Calculated properties

A neutral molybdenum monovacancy (V_Mo) (next to 4 Nb and 4 Ta) in ordered Ta₀.₂₅Nb₀.₇₅Mo in No. 47 (32-site supercell) was studied in r2SCAN+SOC, where its density of states N(E) averaged over approximately E_F ± 0.4 eV equals 0.765 states/eV per atom. Within SOGGA, Bi1 In1 Mg14 in No. 123 is found to have a density of states N(E) averaged over approximately E_F ± 0.4 eV of 0.413 states/eV per atom. Within HSE03, a neutral barium monovacancy (V_Ba) (site 2 of 2) in Ba3 Nb2 O9 Sc1 in No. 164 (45-site supercell) (remark: doubtful: the average over energy may be far from the value at the Fermi level itself, and can even change the other way) is found to have a density of states N(E) averaged over approximately E_F ± 0.4 eV of 0.148 states/eV per atom. Mo3 Se8 Ti1 in No. 25 was studied in GFN1-xTB (tight binding) (remark: doubtful: it relaxed to a cell whose proportions differ from the given one's by over 8%), where its density of states N(E) averaged over approximately E_F ± 0.4 eV equals 0.493 states/eV per atom. A substitutional indium impurity at the antimony site (In_Sb) in filled skutterudite SrRu₄Sb₁₂ (on 1 of 24 sublattice sites) was studied in DFT-PBEsol, where its density of states N(E) averaged over approximately E_F ± 0.4 eV equals 0.560 states/eV per atom. Within rVV10, Ti4MoWSe2Te10 in Cm is found to have a density of states N(E) averaged over approximately E_F ± 0.4 eV of 0.808 states/eV per atom and a ΔE_mix vs. Cm Ti₂MoSeTe₅ and Cm Ti₂WSeTe₅ of -0.193 meV/atom. Within r2SCAN+rVV10, Ru substituting for Pd in delafossite PdCoO2 in R-3m (1 in 7) is found to have a density of states N(E) averaged over approximately E_F ± 0.4 eV of 0.244 states/eV per atom, a spin polarization around the Fermi energy of -25.07 % and a net magnetic moment of the simulation cell (spin only) of 1.983 μ_B. Co1 Ni3 in No. 139 was studied in HISS (remark: doubtful: the run may have ended in a false, metastable or unconverged electronic or spin state), where its density of states N(E) averaged over approximately E_F ± 0.4 eV equals 0.271 states/eV per atom and its spin polarization around the Fermi energy equals -30.70 %. Within DFT-PBEsol, a substitutional tin impurity at the titanium site (Sn_Ti) (site 3 of 3) in Ti₅Al₂C₃ MAX phase (on 1 of 20 sublattice sites) is found to have a density of states N(E) averaged over approximately E_F ± 0.4 eV of 0.358 states/eV per atom. ordered Hf₀.₆Zr₀.₄N in No. 139 was studied in BEEF-vdW, where its density of states N(E) averaged over approximately E_F ± 0.4 eV equals 0.330 states/eV per atom. Within TM, lutetium on a lattice site (Lu_Ag) (site 2 of 2) in 4H-silver in No. 194 (on 1 of 36 sublattice sites) (remark: doubtful) is found to have a density of states N(E) averaged over approximately E_F ± 0.4 eV of 0.282 states/eV per atom. A substitutional bismuth impurity at the copper site (Bi_Cu) in Ba2 Cu1 O3 in No. 71 (doped with 20% bismuth) was studied in DFT-PBEsol (remark: doubtful: the cells may differ in a second way, such as a distortion that only some of them made, so their differences needn't come from the stated change), where its density of states N(E) averaged over approximately E_F ± 0.4 eV equals 0.194 states/eV per atom. A neutral silver monovacancy (V_Ag) (site 1 of 2) in Ag2 Al1 Cu1 Se4 in No. 82 (32-site supercell) was studied in DFT-HSE06, where its density of states N(E) averaged over approximately E_F ± 0.4 eV equals 0.597 states/eV per atom. Ag1 Pt1 Y1 in No. 11 was studied in DFT (LDA), where its density of states N(E) averaged over approximately E_F ± 0.4 eV equals 0.468 states/eV per atom. A neutral oxygen interstitial defect (Oᵢ) in Ba6 Ga5 N1 in No. 167 (24-site supercell) was studied in DFT (LDA) (remark: doubtful: the average over energy may be far from the value at the Fermi level itself, and can even change the other way), where its density of states N(E) averaged over approximately E_F ± 0.4 eV equals 0.389 states/eV per atom. Within DFT-PBEsol, Pd2 Si2 Yb1 in No. 139 is found to have a density of states N(E) averaged over approximately E_F ± 0.4 eV of 0.520 states/eV per atom.